DFT results

Formula  Space group  Method  Remark  Bulk over shear modulus  Longitudinal sound speed [km/s]  Transverse sound speed [km/s]  Mean sound speed [km/s]  Debye temperature [K]  Minimum lattice thermal conductivity [W/(m K)]  experiment
BaPdCu2  R3m  DFT (r2SCAN)  metallic, and in good metals electrons carry most of the heat  2.58  3.52  1.78  2.00  211  0.50  -
orthorhombic La₂Au₄Zn₅  Fmmm, no. 69  DFT (r2SCAN)  metallic, and in good metals electrons carry most of the heat  2.69  3.73  1.86  2.08  228  0.56  -
nitratine (sodium nitrate)  -  DFT (r2SCAN)  -  2.06  4.80  2.60  2.91  376  1.1  longitudinal speed of sound 5.31 km/s (298 K)
Ba4Ga3Ge  Pmm2  DFT (r2SCAN)  metallic, and in good metals electrons carry most of the heat  1.61  3.04  1.77  1.96  178  0.34  -
monoclinic La₃FeC₄  C2/m, no. 12  DFT (r2SCAN)  metallic, and in good metals electrons carry most of the heat  2.60  4.66  2.35  2.63  303  0.78  -
monoclinic calcium pyroniobate (Ca₂Nb₂O₇)  C2/m, no. 12  DFT (r2SCAN)  -  3.04  6.10  2.92  3.28  388  1.0  -
tetragonal YAgOSe  P4/nmm, no. 129  DFT (r2SCAN)  -  2.18  4.51  2.41  2.69  304  0.75  -
tetragonal NiAl₁₄  P4₂/mnm, no. 136  DFT (r2SCAN)  metallic, and in good metals electrons carry most of the heat  4.39  6.35  2.66  3.00  358  1.0  -
TiAl3-type Pd₃Tl  I4/mmm, no. 139  DFT (r2SCAN)  metallic, and in good metals electrons carry most of the heat  3.61  3.95  1.78  2.00  234  0.64  -
tetragonal strontium hydride iodide (SrHI)  P4/nmm, no. 129  r²SCAN+rVV10  -  1.45  3.05  1.83  2.02  204  0.43  -
orthorhombic La₆Mg₅In  Cmmm, no. 65  DFT (r2SCAN)  metallic, and in good metals electrons carry most of the heat  1.77  3.66  2.08  2.31  218  0.44  -
monoclinic nickel metaborate (NiB₂O₄)  C2/c, no. 15  r²SCAN+U  -  1.69  9.20  5.29  5.88  887  2.8  -